Simulation summary

the reaction Si(CH3)(OC(CH3)(CHC(CH3)(O)))* → acac* + SiCH3* on Ir(111), acac: acetylacetonate | harmonic transition-state theory on optB88-vdW//rev-vdW-DF2 (remark: the same calculation in rev-vdW-DF2 missed its lab check on barriers) | log10(k<sub>1</sub>/s⁻¹), forward step, T = 200 °C: 6.3 | log10(k<sub>1</sub>/s⁻¹), forward step, T = 300 °C: 7.4 | log10(k<sub>1</sub>/s⁻¹), forward step, T = 400 °C: 8.3 | log10 of the reverse reaction rate per site in s⁻¹ at unit coverages and 300 °C: 9.5